* FeNi₃ (Pmmn), (001) in-plane biaxial strain of -2%: HSE mean density of states in a window of roughly ±0.2 eV centred on E_F 0.290 states/eV per atom, spin polarization near the Fermi level -27.48 %, largest local magnetic moment (spin contribution) 3.367 μB; vs experiment: unstrained FeNi3 (Cu3Au type, Pm-3m): ordered moment = 2.99 μB (for Fe, ordered state)
* AlRu₉ (P6̄m2): GGA-PBEsol mean density of states in a window of roughly ±0.2 eV centred on E_F 0.776 states/eV per atom
* Ta2W6NbCr (Amm2): HSE mean density of states in a window of roughly ±0.2 eV centred on E_F 0.390 states/eV per atom
* AlCu₃Ni₃Rh (R3m): r²SCAN mean density of states in a window of roughly ±0.2 eV centred on E_F 0.732 states/eV per atom
* PdTa₃ (Cmmm): GGA-PBEsol mean density of states in a window of roughly ±0.2 eV centred on E_F 0.937 states/eV per atom, average v_F 4.098 10⁵ m/s, isotropic shear modulus μ (Hill approximation) 66.00 GPa, VRH Young's modulus 179.6 GPa, Poisson's ratio (Voigt–Reuss–Hill average) 0.360, longitudinal sound speed in the polycrystalline material 4.335 km s⁻¹
* Heusler SnCuNi₂, (111) in-plane biaxial strain of -2%: r2SCAN+SOC mean density of states in a window of roughly ±0.2 eV centred on E_F 0.504 states/eV per atom, average v_F 6.539 10⁵ m/s, strain energy 10.79 meV atom⁻¹, ⟨σ_∥⟩ (tension positive) -6.866 GPa
* L11 CuPt, (101̄0) in-plane biaxial strain of -0.8%: r²SCAN mean density of states in a window of roughly ±0.2 eV centred on E_F 0.393 states/eV per atom, average v_F 7.911 10⁵ m/s, strain energy 2.133 meV atom⁻¹, ⟨σ_∥⟩ (tension positive) -2.983 GPa
* AlB2-type yttrium disilicide, under +1.12% shear between [11̄00] and [112̄0]: HSE mean density of states in a window of roughly ±0.2 eV centred on E_F 0.544 states/eV per atom, average v_F 7.351 10⁵ m/s
* Ni₃Fe₂V (P4/mmm), (001) in-plane biaxial strain of +0.8%: r²SCAN mean density of states in a window of roughly ±0.2 eV centred on E_F 0.662 states/eV per atom, spin polarization near the Fermi level -21.69 %, largest local magnetic moment (spin contribution) 2.857 μB
* Ag₃Re₅ (Cmm2), fixed Nb₅Ag₃ cell: rMS-RPBEl mean density of states in a window of roughly ±0.2 eV centred on E_F 1.009 states/eV per atom
* Al₂PtTi₆ (P6̄2m), fixed Hf₆PtAl₂ cell: GGA-PBEsol mean density of states in a window of roughly ±0.2 eV centred on E_F 1.276 states/eV per atom
* Pt3CuAl4 (Pmmm): HSE mean density of states in a window of roughly ±0.2 eV centred on E_F 0.174 states/eV per atom
* SrCuGe3 (I4mm), on the lattice of SrPdGe3: GGA-PBEsol mean density of states in a window of roughly ±0.2 eV centred on E_F 0.244 states/eV per atom
* GaFe₃Mg₂ (R3̄m): BLYP mean density of states in a window of roughly ±0.2 eV centred on E_F 0.865 states/eV per atom, spin polarization near the Fermi level -43.34 %, largest local magnetic moment (spin contribution) 2.065 μB
* CuNiPdY₃Si₃ (P6̄), (0001) in-plane biaxial strain of +2.4%, no out-of-plane cell relaxation: MS1 mean density of states in a window of roughly ±0.2 eV centred on E_F 0.298 states/eV per atom
* β-brass (CuZn) (Pm-3m), +1.5% biaxial strain in the (111) plane: DFT-LDA mean density of states in a window of roughly ±0.2 eV centred on E_F 0.234 states/eV per atom, average v_F 13.24 10⁵ m/s, strain energy 5.759 meV atom⁻¹, ⟨σ_∥⟩ (tension positive) 5.301 GPa
* RhFe₄Ti₅ (P4/mmm): GGA-PBEsol mean density of states in a window of roughly ±0.2 eV centred on E_F 0.668 states/eV per atom, spin polarization near the Fermi level 19.99 %, isotropic shear modulus μ (Hill approximation) 81.87 GPa, VRH Young's modulus 217.0 GPa, stiffness matrix element C11 348.8 GPa, stiffness matrix element C12 113.7 GPa
* Co₂CrB₄ (Immm): DFT-LDA mean density of states in a window of roughly ±0.2 eV centred on E_F 0.403 states/eV per atom
* Fe₂VS₄ (Cm): vdW-DF-C09 (remark: doubtful: the cells may be in different spin or electronic states, so their differences needn't come from the stated change) mean density of states in a window of roughly ±0.2 eV centred on E_F 0.637 states/eV per atom
* TaNi7 (P-6m2): HSE (remark: doubtful: the average over energy may be far from the value at the Fermi level itself, and can even change the other way) mean density of states in a window of roughly ±0.2 eV centred on E_F 0.435 states/eV per atom
* Cu₅Ag₂ (I4/mmm): optB88-vdW mean density of states in a window of roughly ±0.2 eV centred on E_F 0.287 states/eV per atom
* D022 niobium trialuminide: r²SCAN mean density of states in a window of roughly ±0.2 eV centred on E_F 0.153 states/eV per atom, average v_F 3.014 10⁵ m/s, structural energy difference relative to the Pm3̄m form -165.0 meV atom⁻¹
* Sc4Sb2SiP (P-3m1): HISS mean density of states in a window of roughly ±0.2 eV centred on E_F 0.260 states/eV per atom
* vanadium monosulfide (VS) (P6₃mc): r²SCAN mean density of states in a window of roughly ±0.2 eV centred on E_F 0.537 states/eV per atom, average v_F 2.860 10⁵ m/s, spin polarization near the Fermi level 96.57 %, largest local magnetic moment (spin contribution) 2.615 μB
* AlGa₃NAs₃ (P3m1): r²SCAN mean density of states in a window of roughly ±0.2 eV centred on E_F 0.062 states/eV per atom, isotropic shear modulus μ (Hill approximation) 34.81 GPa, VRH Young's modulus 91.63 GPa, stiffness matrix element C11 121.5 GPa, stiffness matrix element C12 75.51 GPa, stiffness matrix element C13 42.67 GPa
* Al₃NiPt₂Hf₃ (P6̄2m), ε = +2.4% along [0001], all other strain components zero: DFT-LDA mean density of states in a window of roughly ±0.2 eV centred on E_F 0.335 states/eV per atom, strain energy 6.713 meV atom⁻¹, stress along the uniaxial loading direction (positive for tension) 4.895 GPa
* FeIrNiGa (F-43m): r2SCAN+rVV10 mean density of states in a window of roughly ±0.2 eV centred on E_F 0.864 states/eV per atom, average v_F 2.877 10⁵ m/s, spin polarization near the Fermi level -57.14 %, largest local magnetic moment (spin contribution) 3.236 μB
* 1T-Nb₂CS₂, pressurized to 1.5 GPa: HSE06+D3(BJ) mean density of states in a window of roughly ±0.2 eV centred on E_F 0.229 states/eV per atom
* CaPt2GaPb (P4/nmm): optB88-vdW mean density of states in a window of roughly ±0.2 eV centred on E_F 0.521 states/eV per atom
* SnPt₅Sb (P4/mmm), pressurized to 6 GPa: DFT-LDA mean density of states in a window of roughly ±0.2 eV centred on E_F 0.428 states/eV per atom
* Zr2WAu (P4/mmm): vdW-DF3-opt2 mean density of states in a window of roughly ±0.2 eV centred on E_F 0.773 states/eV per atom, average v_F 4.177 10⁵ m/s
* W3Al (P4/mmm), on the lattice of Nb3Al: r2SCAN-L mean density of states in a window of roughly ±0.2 eV centred on E_F 0.871 states/eV per atom, average v_F 3.253 10⁵ m/s